Computed values

With PBEsol + Landauer transport, we obtain for N at the asymmetric 35.4° grain boundary (1 -4 1)/(-11 -4 5) (Σ27) in L12 Al3Sc (lowest-energy structure located, 1.88 solutes per nm²) (remark: the same calculation in r2SCAN missed its lab check on pure metals' clean boundaries; the solute changed the boundary's structure; a lower structure may exist) a specific resistance added to the clean boundary's of 0.111 fΩ m², a specific resistance of 1.85 fΩ m², a mean electron reflection probability (incident from the (1 -4 1) grain) of 52.0 %, a mean electron reflection probability (incident from the (-11 -4 5) grain) of 51.0 % and a Landauer conductance per area of 0.2779 ×10¹⁵ S/m².
Calculations on the band of the Si-Cl stretch of Cl bonded to Si (one mode per cell) at the reacting site after the step SiH2Cl2(g) → SiH2Cl* + Cl* (at two bonded surface atoms (bare Ge and bare Ge)) on H/Si(110) (H-capped everywhere but the reacting site) (1.3 nm² surface cell) with rev-vdW-DF2 (remark: the product may have lower forms) yield a harmonic wavenumber of 511 cm-1.
Calculations on Ru on Ta's site in ferroelectric LiTaO3 (space group R3c) with DD-RSH-CAM yield a distance from the Ru atom to its nearest neighbour, O (charge -3) of 2.07 Å and a displacement of the Ru atom from the lattice site (charge -3) of 0.12 Å.
With DFT (PBEsol), we obtain for the band of the symmetric Si-C stretch of CH3 bonded to Si (mixed with the rock of CH3 bonded to Si; motion of the slab's own bonds; one mode per cell) on amorphous SiO2 with 4.1 Si-CH3 per nm² (1.5 nm² cell) (remark: not checked against measurements; one small patch, and a learned potential made the glass; less sure, as it couples to atoms that were held) an infrared intensity (per cell, field normal to the surface) of 2.5 km/mol.
With one-shot HSE06 on r²SCAN+rVV10 orbitals and geometries, we obtain for a slab model of the orthorhombic Pca21 ZrO₂ (011) surface (free-standing, 8 cation layers) (c-axis polarization, substitution of 2 F for one O on both sides of the slab (2 per side, cell area 38 Å²)) (remark: not checked against measurements; includes the effect of the field from its faces' net charge; it may have no barrier to the lower form; only metastable) an excess energy per surface area (mean of both faces, relative to the crystal and free HF and H2O at 0 K) of -0.371 J/m² and an energy relative to the bulk monoclinic (P21/c) phase and free HF and H2O at 0 K of -47.2 meV per cation.
With r²SCAN+rVV10, we obtain for one H2O molecule in silicon-rich hydrogenated amorphous silicon nitride (SiN:H) with 13% H (modelled as Si52N56H16) (at one cell's lowest site, centred 1.98 Å from the nearest atom of the undisturbed glass, closest contact H to H 1.79 Å, at rest) (remark: the glass is a bond-switching model; for the intact gas, which may also react with the glass) a harmonic wavenumber of the guest with the glass held still (7th highest mode) of 290 cm-1, a harmonic wavenumber of the guest with the glass held still (8th highest mode) of 210 cm-1 and a harmonic wavenumber of the guest with the glass held still (9th highest mode) of 150 cm-1.
Calculations on [TaO(H₃SiO₄)(OH)₃(H₂O)]⁻ dissolved in water (distorted octahedral, singlet, ligand bound by 1 O, protonated at O ×3; ligand, in any protonation state: silicate) with B3LYP-D4/C-PCM with no outer waters yield a highest harmonic wavenumber of 3833 cm-1.
Calculations on the reaction [CH3S]* + Ru(EtCp)2 → EtCp* + [CH3S]Ru(EtCp) (Ru(EtCp)2 = bis(ethylcyclopentadienyl)ruthenium) at a full inhibitor layer of methanethiol (bound by MeSH → CH3S* + ½ H2; 6.3 per nm²) on bare Ru(0001) (1.57 nm² cell, gas at 10 Pa) with transition-state theory on optB88-vdW//r²SCAN+rVV10 (remark: not checked against measurements; from a constrained structure, not a true saddle; with estimated vibrations) yield a log10 of the net rate per site in s⁻¹, ignoring competing reactions (150 °C) of -44.1, a log10 of the net rate per site in s⁻¹, ignoring competing reactions (250 °C) of -36.0 and a log10 of the net rate per site in s⁻¹, ignoring competing reactions (350 °C) of -30.4.
Calculations on the reaction RuCp2 → C10H9Ru* + H* (by C-H scission, with the H going to the surface's N; RuCp2 = bis(cyclopentadienyl)ruthenium) at a full inhibitor layer of 3-hexyne (bound by hexyne → C6H9* + ½ H2; 2.8 per nm²), less one molecule per cell, on TiN (100), bare (surface cell area 1.78 nm²) with optB88-vdW//r²SCAN+rVV10 (remark: not checked against measurements) yield a transition-state energy (relative to the separated reactants) of 0.46 eV, an activation barrier (from the adsorbed state) of 1.50 eV, a shift of the transition-state energy by the inhibitor (inhibited less uninhibited surface, each at its best site) of 0.15 eV and a reaction energy (from the separated reactants to the adsorbed products) of 0.32 eV.
Calculations on a parallel bilayer of H-MoTe2 midway between AbA BcB and AbA CaC stacking (at +4% biaxial strain, sites lettered from the bottom, anions in capitals) with DFT-LDA (remark: not checked against measurements) yield an energy relative to AbA BcB stacking of 33.90 meV per unit cell and an interlayer spacing between the facing atomic planes of 3.394 Å.
With rev-vdW-DF2, we obtain for TiI₄* + AlI₃* → AlI₄* + TiI₃* on Al₃Ti(110) (Al termination) (remark: this method missed its lab check; the program warned about an electronic state; close to its periodic image, so may depend on the cell's size; only an estimate, as no saddle converged; further bonds break past the saddle) an activation barrier from the separately adsorbed reactants of 1.57 eV.
With transition-state theory on HSE06-D3(BJ)//r²SCAN+rVV10, we obtain for the reaction O-H* + MoOF4 → O-MoOF3* + HF at a full inhibitor layer of aniline (bound by aniline + OH* → C6H6N* + H2O; 4.5 per nm²), less one molecule per cell, on amorphous Al₂O₃ with 7.2 OH per 100 Å² of surface (supercell area 1.11 nm², p_gas = 10 Pa) (remark: not checked against measurements; a higher saddle may lie on the way; its electronic state is in doubt; one patch of a glass that a learned potential made; other bonds change too; the slab has a lower form; with estimated vibrations) a log10 of the net rate per site in s⁻¹, ignoring competing reactions (250 °C) of -6.8, a log10 of the net rate per site in s⁻¹, ignoring competing reactions (400 °C) of -5.5 and a log10 of the net rate per site in s⁻¹, ignoring competing reactions (550 °C) of -4.7.
With optB88-vdW//rev-vdW-DF2, we obtain for the Mo₂N(001) slab (β phase, Mo/N termination) with MoCl₄ adsorbed (remark: the same calculation in rev-vdW-DF2 missed its lab check) an adsorption energy (negative if bound) of -6.00 eV and a formation energy (against Mo(s), HCl(g) and H2(g)) of -6.80 eV.
With transition-state theory on r²SCAN+rVV10 (no better than guessing on published processes), we obtain for the initial uptake of tricarbonyl(2,3-dimethylbutadiene)ruthenium after the inhibitor butanethiol (100 Pa; a full layer wherever it stays) on bare Cu(111) versus methylated amorphous SiO₂ (SiOCH model) with 2.8 Si-CH₃ per nm² and 1.4 OH per nm² (P_prec = 10 Pa) (remark: this method missed its lab check on sticking probabilities; first steps on ideal surfaces, not a film's selectivity; one patch of a glass that a learned potential made; the limits are for a further step that takes 1 s or no time; the slab may have a lower form; this approach missed its lab check on selectivity; uptake on Cu(111) is rough; uptake on SiOCH may be too low) a lower limit of log10 of the uptake rate on Cu(111) over that on SiOCH (250 °C) of -39.8 and a upper limit of log10 of the uptake rate on Cu(111) over that on SiOCH (250 °C) of -38.1.
Calculations on H migration by the interstitial mechanism in Ti (space group P63/mmc) (no tunneling, in the fastest direction, nearly isotropic, under 1 bar of H2, as if the solution stayed dilute and no compound formed) with r²SCAN+rVV10 + harmonic transition-state theory on rescaled r²SCAN geometries and vibrations (remark: the same calculation in r2SCAN missed its lab check on activation energies; beyond the dilute limit, so only a formal value) yield a log10 of the permeability in atoms/(m s) (100 °C) of 18.8, a log10 of the permeability in atoms/(m s) (400 °C) of 19.1 and a log10 of the permeability in atoms/(m s) (800 °C) of 19.2.
With r²SCAN-D4/SMD//B3LYP-D4 with no outer waters, we obtain for the aqueous conversion of [Hf(C3H2O4)(H2O)6]²⁺ (square antiprismatic, singlet, ligand bound by 2 carboxyl O) to [Hf(C3H3O4)(OH)(H2O)4]²⁺ (pentagonal bipyramidal, singlet, ligand bound by 2 carboxyl O, protonated at carboxyl O) (balanced by liquid water; ligand, in any protonation state: malonate) (remark: not checked against measurements) a standard Gibbs energy change at 25 °C of 8.4 kJ/mol.